First-principles data

With PET-OMAD-S (machine-learned potential), we obtain for Pd substituting for Ag (13-fold site) in Ag2Cu (P4/nmm) (1 in 16) a substitution energy of -0.41 eV.
With PBEsol+D3(BJ), we obtain for In incorporated on the Al sublattice in ordered Ga0.75Al0.25P (#20) (1 of 8 replaced) (remark: doubtful: it includes the strain energy of another functional's geometry) a substitution energy of 0.80 eV.